Calculations on Cs2PbBr4 (space group C2/m) (under biaxial strain of -2% in the (010) plane) with r²SCAN+rVV10 yield a computed band gap of 3.06 eV. With AM05, we obtain for Sc2Se3 (space group R-3c) a computed band gap of 1.07 eV. In the lab, Sc2Se3 (Fddd) shows a band gap of 2.13 eV.